Calculated properties

an O vacancy near the interface of amorphous Al2O3 on bixbyite In2O3(001), 1.1 Å into the amorphous Al2O3 from interface 2, at a site bonded to 3 Al + 1 In
functional: TASK
remark: one site in one model; one charge is only metastable; a nearby site is lower; a lower state of another sort isn't counted; not converged with the cell's size; a charge may be bound only by the small cell; a lower structure may be missing; the same calculation in HSE06 missed its lab check
ε(+2/+1) relative to the valence band maximum of bixbyite In$_{2}$O$_{3}$: 3.68 eV